Computed values

DFT (r2SCAN) gives AgMnCrS4 [Imma] a NN Mn–S separation of 2.38 Å, a NN Cr–S separation of 2.40 Å and a NN Ag–S separation of 2.44 Å.